vacant O site near the boundary between Al2O3 and GaN(0001), a-Al2O3/GaN(000-1) N-face, interface 2, 3.8 Å into the a-Al2O3, site bonded to 4 Al / HISS (remark: one site in one model; one charge is only metastable; the glass itself may hold the carrier; not converged with the cell's size; a lower structure may be missing; the same calculation in HSE06 missed its lab check) / (+2/+1) charge transition level above the VBM of GaN 4.07 eV